Crystal & Symmetry & Case & Method & Density of electronic states g(E) within roughly 0.4 eV on either side of the Fermi level [states/eV per atom] \\
\hline
Ta2Si & I4/mcm & Au substituting for Si, 1 in 8 & HSE06 & 0.452 \\